DFT results

## zinc-blende CdTe (space group F-43m), interstitial Si, with the pure elements as reservoirs
HSE06 results
remark: a lower state may be missing; not checked against measurements
formation energy for E_F in the middle of the band gap: 2.88 eV
q minimizing the formation energy E_f(q) at E_F = E_g/2 above the VBM: 2 e
charge-state +2 formation energy (E_F at the VB maximum): 1.30 eV
charge-state 0 formation energy (E_F at the VB maximum): 3.57 eV

## substitutional In on the Al site at the 180° domain wall lying in the (21-30) plane of wurtzite AlN, IDB* wall with one kink per 2.5 unit cells, moving by kink propagation, q = 0, wall area per defect 123 Å²
r2SCAN+rVV10 results
remark: not checked against measurements
binding energy between defect and domain wall, E_b > 0 for attraction: 0.026 eV
magnitude of the defect energy difference between the two domains: 0.000 eV